First-principles data

Crystal & Symmetry & Method & Colour CIELAB (L*) & Colour CIELAB (a*) & Colour CIELAB (b*) & Colour CIELAB (C*) \\
\hline
pyrochlore Eu$_{2}$Tc$_{2}$O$_{7}$ & - & r2SCAN & 52 & -2 & 0.00 & 2 \\
SrRhAl3 & P4/nmm & r2SCAN & 80 & -5 & 5 & 7 \\
Pt3Sn2Ge2 & C2/m & r2SCAN & 83 & 2 & 1 & 2 \\
ScNiSb$_{2}$ & P4/nmm, #129 & r2SCAN & 81 & -1 & 5 & 5 \\
CaNiGa3 & I4mm & r2SCAN & 81 & 3 & 15 & 15 \\
Pd$_{2}$Pt$_{2}$Au$_{3}$ & C2/m, #12 & r2SCAN & 84 & 1 & 5 & 5 \\
CuAg$_{12}$Au$_{3}$ & P4/mmm, #123 & r2SCAN & 96 & -2 & 20 & 20 \\
Zr$_{3}$NiIr$_{2}$Al$_{3}$ & P$\bar{6}$2m, #189 & r2SCAN & 79 & -5 & 3 & 6 \\
La$_{2}$Au$_{3}$In & Fmmm, #69 & r2SCAN & 79 & -2 & 14 & 14 \\
Nb$_{3}$Fe$_{2}$ & P4/mmm, #123 & r2SCAN & 80 & 1 & 1 & 1 \\
Pd$_{2}$AgAl$_{3}$ & P4/mmm, #123 & r2SCAN & 76 & -2 & -3 & 3 \\
La$_{3}$Ir$_{2}$Ga$_{3}$ & Cmcm, #63 & r2SCAN & 77 & 0.00 & 0.00 & 0.00 \\
YRh7 & Fm-3m & r2SCAN & 90 & 1 & 4 & 4 \\
Sn$_{6}$PTe$_{3}$Se$_{2}$ & C2/m, #12 & r2SCAN+rVV10 & 87 & 0.00 & 2 & 2 \\
VNi$_{9}$Sn$_{2}$ & P4/mmm, #123 & r2SCAN & 85 & -1 & 5 & 5 \\
TaV2Sn & P4/mmm & r2SCAN & 79 & -2 & 5 & 5 \\